| Crystal | Symmetry | System | Method | Result |
|---|---|---|---|---|
| Ti$_2$SbP | #194 | - | DFT-r2SCAN | room-temperature resistivity 31.4 μΩ-cm |
| Rb$_2$Sr(TeO$_3$)$_2$ | #148 | - | DFT-PBEsol | average volume per atom 20.2 Å3/atom |
| LiNi | P-6m2 | - | DFT-r2SCAN | ρ$_{calc}$ 4.96 g/cm³; energy above the lowest-energy combination of other phases 37 meV/atom; atomization energy per atom 3.08 eV atom⁻¹; DOS(E$_F$) 0.57 per eV per atom |
| BeAs | #129 | - | r2SCAN+rVV10 | magnetization M 0.00 Bohr magnetons per atom |
| LiCuAl | #194 | - | DFT-PBEsol | ΔH$_f$ -0.19 eV atom⁻¹ |
| CdGeN$_2$ | #29 | start: r²SCAN | G0W0 from r2SCAN | minimum direct gap from r²SCAN-based G₀W₀ 2.27 eV; minimum direct gap minus fundamental gap from G0W0 on top of r2SCAN 0.04 eV |
| PdPtHfS6 | P312 | - | optB86b-vdW | magnetization M 0.00 Bohr magnetons per atom |
| Ac$_3$Ir | #62 | - | DFT-r2SCAN | average volume per atom 36.3 Å3/atom |
| MgNiAl2 | Cmcm | - | DFT-r2SCAN | ΔH$_f$ -0.37 eV atom⁻¹ |
| rhombohedral CsGeCl3 | R3m | - | DFT-PBEsol | algebraically smallest principal piezoelectric strain constant under a polar-axis field 12.4 pC/N; maximum thickness-shear electromechanical coupling coefficient k² 10.8 %; largest transverse piezoelectric stress coefficient e$_{31}$,f of a film clamped in plane 0.29 C m⁻²; highest thin-film figure of merit for energy harvesting (e31,f²/ε) 0.5 GPa |
| Zn3SeS2 | Imm2 | - | DFT-r2SCAN | electron density-of-states effective mass 0.171 mₑ; smallest principal value of the conduction-band effective mass tensor 0.176 mₑ; heaviest principal electron mass 0.177 mₑ; energy separation to the next conduction band at the CBM 2.13 eV; m*$_{DOS}$,h 1.045 mₑ; minimum eigenvalue of the hole effective-mass tensor 0.293 mₑ |
| BaSbO$_3$ | #148 | - | r2SCAN+rVV10 | magnetization M 0.00 Bohr magnetons per atom |